compound	functional	remark	result
Zr2Ag/SiGe(110)	r2SCAN meta-GGA	-	interfacial energy σ -1.29 J m-2
Pnma YAlO3(110)/P2_12_12_1 GeF2(101) interface	r2SCAN+rVV10	-	work of separation W_sep 1.74 J m-2; smallest cross-interface atomic separation 1.80 Å; interfacial dipole -0.96 eV
RhPb/GaN(0001)	r2SCAN meta-GGA	-	interfacial energy σ 1.07 J m-2
P4/mmm CoPt(001)/Aem2 Bi2TeO5(100) interface	r2SCAN+rVV10	this method failed a lab check: work of separation	work of separation W_sep 1.26 J m-2